DFT results

r2SCAN+U predicts that Rb2NiPdF6 [P4/mmm] has an E_form of -2.39 eV/atom.